Simulation summary

TiNbC2 (R-3m) | AM05 | volume: 10 Å³/atom